Formula  Symmetry  Case  Method  Remark  Result
Mg2ScZn  P4mm  Cd dopant on a Zn site, 1-in-8 replacement  DFT-LDA  -  D(E) averaged from about 0.4 eV below to about 0.4 eV above EF 0.686 states/eV per atom
(001) Ir2Ni surface  Pnma  slab thickness = 3.9 Å  HSE06 hybrid DFT  -  D(E) averaged from about 0.2 eV below to about 0.2 eV above EF 0.450 states/eV per atom; spin polarization near EF -14.51 %; maximum local spin moment 1.132 Bohr magnetons
Y2Ge3N4O3  -  (100) surface slab, roughly 8 angstroms thick, using the ordered phase's crystallographic axes, outermost nitrogen atoms replaced by arsenic  HSE03  -  calculated electronic band gap 0.93 eV
ordered Hf0.4Zr0.4Ti0.2Se2  Cm  -  r2SCAN meta-GGA  doubtful: it includes the strain energy of another functional's geometry  E_form -1.50 eV atom⁻¹